According to LDA+U, MnSnTa$_{2}$O$_{8}$ [C2/m, no. 12] (spins alternating (010) planes) has a net magnetic moment μ of 0.00 μB per atom.